DFT results

B₂Ba₃O₁₂Ti₃ in P31m, no. 157 / r²SCAN with independent particles and HSE06's gap, where absorption reaches 1 per μm (remark: by direct transitions alone, 0.45 eV above the indirect gap) / photon energy at which the absorption coefficient reaches 1 μm⁻¹ 4.60 eV
Fe₂GeRu in F4̄3m, no. 216 / r²SCAN, from the Fermi surface / directionally averaged Drude plasma energy 4.94 eV
Ag₂BaSe₄Si in I4̄2m, no. 121 / r²SCAN+rVV10 / lowest optical phonon frequency -15 cm⁻¹ / highest Γ-point phonon frequency including LO–TO splitting 428 cm⁻¹
HfRb₂Se₃ in R3̄, no. 148 / r²SCAN+rVV10 / formation energy from the elements -1.53 eV per atom
F₄N₂SrTh₂ in P3̄m1, no. 164 / r²SCAN (remark: without LO-TO splitting) / highest optical phonon frequency at Γ 604 cm⁻¹
CaIn₇Sn in Cm, no. 8 / r²SCAN / atomisation energy per atom 2.63 eV per atom
FNNb₂O₆ in Cm, no. 8 / r²SCAN / V/N 12.8 Å³/atom
Mo₂O₁₁V₂ in C2/m, no. 12 / r²SCAN+rVV10 / lowest optical phonon frequency -177 cm⁻¹ / highest Γ-point phonon frequency including LO–TO splitting 1073 cm⁻¹
Ca₂H₄Ru in I4/mmm, no. 139 / r²SCAN / density 3.48 g/cm^3 / total density of states (TDOS) at EF 0.019 per eV per atom
Zr(SeO₃)₂ (zirconium selenite) in P2₁, no. 4 / r²SCAN / static dielectric constant κ 11.6
ClHgI in Pmc2₁, no. 26 / r²SCAN+D4 / V/N 34.1 Å³/atom
F₆GaLu in P4₂/mcm, no. 132 / r²SCAN / formation energy from the elements -3.59 eV per atom
O₆ScSn₂Ta in R3, no. 146 / HSE06+D3 / calculated VBM–CBM gap 2.52 eV
As₃KZn₄ in R3̄m, no. 166 / r²SCAN+rVV10 / formation energy from the elements -0.37 eV per atom
SnTeTi in P4/nmm, no. 129 / PBEsol with the coupling to phonons / γ 3.05 mJ/(mol K²)
Al₃Co₂Na₅O₁₀ in C2/m, no. 12 / r²SCAN+rVV10 / formation energy from the elements -2.35 eV per atom
CdFHSe in P6cc, no. 184 / HSE / calculated smallest direct gap 1.70 eV
OsTe2 in Pnnm / r²SCAN+rVV10 / net magnetic moment μ 0.00 μ_B/atom
Be2As2Te in P2221, temperature: 300, grain: 50 / Boltzmann equation in PET-MAD, on a structure that the potential relaxed and DFT didn't / proportion of lattice thermal conductivity due to interband phonon tunnelling at 300 K (Boltzmann transport, machine-learned interatomic potential) 0.0 % / 4-phonon scattering normalised by total scattering for heat-transporting modes at 300 K (phonon Boltzmann equation, MLFF) 5 % / Λ50 at 300 K (phonon BTE, MLIP) 200.1 nm / average lattice thermal conductivity at 300 K for a grain size of 50 nm (BTE, machine-learning potential) 5.62 W m⁻¹ K⁻¹
Na₃RhSi in P4/mmm, no. 123 / r²SCAN / mean absorption cross section per unit volume of a small sphere in water at wavelengths from 700 to 1350 nm 11.3 μm² per μm³ / mean absorption cross section per unit volume of a small sphere in water at wavelengths from 400 to 700 nm 49.5 μm² per μm³
monoclinic barium carbonate / HSE / calculated VBM–CBM gap 6.27 eV
BaAu in Pm-3m / r²SCAN / density 8.75 g/cm^3 / energy relative to competing phases 27 meV/atom / atomisation energy per atom 3.49 eV per atom / total density of states (TDOS) at EF 0.81 per eV per atom
CaIn2P2 in P63/mmc / an independent-particle absorption spectrum (r²SCAN, shifted to HSE06's gap) / independent-particle electronic dielectric constant 10.04 / long-wavelength birefringence in the independent-particle approximation 0.184 / index of refraction n(λ → ∞) at the independent-particle level 3.17 / spread of the absorption onset energy E_onset between polarisations 0.94 eV / calculated absorption onset relative to the band gap 0.38 eV
MoO₆RbSb in Ima2, no. 46 / r²SCAN / V/N 15.3 Å³/atom